DFT results

Q: What does r2SCAN+D3(BJ) give for BiSbSe3 (space group P2/m)?
A: The mean electron effective mass is 0.14 electron masses.